DFT results

formula, symmetry, case, theory, remark, result, lab value
4H-tin(IV) sulfide, -, "2D sheet, 1 layer", r2SCAN+D3(BJ), -, electron affinity (EA) 5.18 eV, "SnS2 (P-3m1): electron affinity 4.16 eV (single crystal, 300 K, slight surface contamination, possible band bending, XPS and IPES)"
ordered In0.5Al0.5P0.75As0.25, "Pm, no. 6", -, PBE+D3, doubtful: it includes the strain energy of another functional's geometry, E_form -0.38 eV per atom, -
GeSi2C2Sn, Cm, -, vdW-DF-C09, -, DOS near EF (about ±0.2 eV) 0.074 states/eV per atom, -
MgZnCd4O6, "Cm, no. 8", -, WC, doubtful: it includes the strain energy of another functional's geometry, "energy of mixing ΔE_mix (reference states: Mg5ZnO6 and ZnCd5O6, both in space group P31m) -6.099 meV/atom", -
CdZnSiO4, I212121, "In substituting for Si, 1 in 4", DFT-PBEsol, -, highest spin moment of any atom 0.161 μB, -
IrSn, "P-3m1, no. 164", "neutral V(Ir) center, 36-atom cell", DFT-PBE, -, average outward breathing displacement of the defect's nearest neighbours -0.028 Å; maximum host-atom displacement 0.063 Å, -
CdI2-type magnesium iodide, "P-3m1, no. 164", "2D sheet, 3 layers", DFT (LDA), -, directionally averaged hole effective mass (harmonic mean) 0.891 m0, -
NbSiC2, "R3m, no. 160", -, DFT-PBE, -, DOS near EF (about ±0.2 eV) 0.470 states/eV per atom; mean Fermi speed 3.277 10⁵ m/s, -